Simulation summary

crystal & symmetry & theory & result \\
\hline
GeN$_4$Si$_2$ & Pm & GFN1-xTB (tight binding) & average electron effective mass 0.89 m_e \\
HfO$_6$SiZn$_2$ & R3 & HSE06@PBE & calculated E$_g$^dir 5.395 eV \\
Al$_3$B$_2$GaN$_6$ & P3m1 & DFT-LDA & E$_{form}$ -1.1 eV/atom \\
TaNb3Sb4 & Pmm2 & GGA-PBE & lowest ω$_{opt}$(Γ) (< 0 if imaginary) 52.37 cm^-1 \\